Computed values

crystal & symmetry & case & method & remark & result & experiment \\
\hline
Sb4Se3SI4 & Pm, monoclinic & -1% axial strain in the [100] direction & DFT (LDA) & doubtful: it includes the strain energy of another functional's geometry & energy relative to the unstrained cell -0.359 meV/atom & - \\
LiSbTe2 & R3m, rhombohedral & - & PET-OMat-S (machine-learned potential) & - & elastic constant C11 32.26 GPa; elastic constant C12 35.36 GPa; elastic constant C13 10.25 GPa; elastic constant C33 17.08 GPa; elastic constant C44 7.00 GPa & - \\
cesium titanium trichloride & P63/mmc, hexagonal & biaxially strained by -1% in the (0001) plane & DFT (PBE) & - & strain normal to the (0001) plane 0.385 % & - \\
TiNbCu4 & Amm2, orthorhombic & biaxially strained by -1% in the (001) plane & DFT (PBEsol) & - & volume 13.1 Å³/atom & - \\
NaBaZrBiO6 & F-43m & -2.4% biaxial strain in the (001) plane & DFT (PBE) & - & density 6.495 g/cm³; mean distance to the nearest neighbour 2.225 Å; shortest distance from Ba to its first shell of neighbours 2.895 Å; longest distance from Ba to its first shell of neighbours 2.949 Å; strain normal to the (001) plane 1.204 % & - \\
NbSnTe4 & P3m1 & +0.75% biaxial strain in the (0001) plane & rVV10 & - & strain normal to the (0001) plane -0.770 % & - \\
CsNaCd8Bi6 & Pmmm, orthorhombic & - & PET-OMat-S (machine-learned potential) & - & volume 33.7 Å³/atom & - \\
realgar (AsS) & P21/c & - & rev-vdW-DF2 & - & computed band gap 1.31 eV & band gap = 2.5 eV (realgar) \\